Calculated properties

## amorphous B0.9La0.1O1.5 on GaN
dielectric-dependent PBE0 results
remark: a learned potential made the glass
computed Eg of the dielectric: 8.712 eV

## rock salt-structured HfC(110)/Mg(0001) interface
r2SCAN+rVV10 results
interlayer distance at the interface: 2.09 Å

## vertical PbFI/SnSe2 heterostructure of monolayers
HSE06 with r2SCAN's spin-orbit shift results
computed Eg(SnSe2): 1.452 eV
computed Eg(PbFI): 2.774 eV

## MgIn contact on Si(110)
r2SCAN with HSE06 band edges results
remark: this method failed its lab check
Schottky barrier to the conduction band: 0.54 eV
Schottky barrier to the valence band: 0.58 eV

## I4/mmm TiH2(112) on Fd-3m LaPt2(110)
r2SCAN+rVV10 results
work of separation: 2.33 J m-2
shortest film–substrate distance: 1.84 Å
contact potential difference V_CPD: -0.12 eV

## rhombohedral YOF(0001)/orthorhombic PtF4(110)
r2SCAN+rVV10 results
work of separation: 0.61 J m-2
shortest film–substrate distance: 2.00 Å
dipole-induced potential shift at the interface: -1.83 eV

## cubic ScPd3(111)/rhombohedral Al4C3(0001)
r2SCAN+rVV10 results
remark: this method failed a lab check: work of separation
work of separation: 1.89 J m-2

## tetragonal La2BiO2(103)/tetragonal TbPO4(110)
r2SCAN+rVV10 results
shortest film–substrate distance: 2.23 Å
dipole-induced potential shift at the interface: -0.73 eV

## CoSi2(111)/Si(111) interface (type B) with Zr substituted for Co, at a coverage of 1.95 × 10¹⁴ atoms cm⁻²
DFT (r2SCAN) results
remark: another sort of site lies lower; the contact is strongly strained; a lone dopant may differ; an idealized interface; this method failed its lab check
bulk-to-interface segregation energy ΔE_seg (CoSi2 bulk reference): 0.56 eV

## cubic LaSn3(100)/orthorhombic MgTi2O5(001)
r2SCAN+rVV10 results
remark: this method failed a lab check: work of separation
work of separation: 1.31 J m-2

## tetragonal Mo3B2(110)/rhombohedral RbTbSe2(10-14)
r2SCAN+rVV10 results
shortest film–substrate distance: 2.70 Å
dipole-induced potential shift at the interface: 2.11 eV

## rhombohedral perovskite-structured LaAlO3(10−14)/Pt(111) interface
r2SCAN+rVV10 results
remark: this method failed a lab check: a work of adhesion's change between two substrates
work of separation: 1.36 J m-2
work of adhesion Wad (at most 2γ_metal): 1.36 J m-2
contact angle: 111 °

## Zr2Ni contact on AlGaSb2(001)
DFT (r2SCAN) results
interface energy: -0.01 J m-2

## cubic Mg2Si(110) deposited on tetragonal MnF2(110)
r2SCAN+rVV10 with HSE06 band edges results
Ev(Mg2Si) - Ev(MnF2): 2.57 eV
Ec(Mg2Si) - Ec(MnF2): -1.71 eV

## In2O3(0001) (corundum type)/Cu(111) interface
r2SCAN+rVV10 results
interlayer distance at the interface: 2.00 Å

## Si1−xGex (x = 0.375)/Si1−xGex (x = 0.65625) heterostructure, pseudomorphic on Ge(001)
HSE06 + SOC results
Ec(Si0.34375Ge0.65625) - Ec(Si0.625Ge0.375): 0.278 eV
Ev(Si0.625Ge0.375) - Ev(Si0.34375Ge0.65625): -0.143 eV
computed Eg(Si0.625Ge0.375): 0.602 eV
computed Eg(Si0.34375Ge0.65625): 0.737 eV